B82-Zr$_{2}$Al by LDA => D(E) averaged from about 0.4 eV below to about 0.4 eV above E$_{F}$ 0.940 states/eV per atom
Sc$_{2}$Pt$_{4}$AlGe (space group Amm2), neutral vacant Pt site (Va$_\text{Pt}$) (next to 1 Al, 2 Ge, 4 Pt and 4 Sc), calculated in a cell of 24 atoms by rSCAN => D(E) averaged from about 0.4 eV below to about 0.4 eV above E$_{F}$ 0.330 states/eV per atom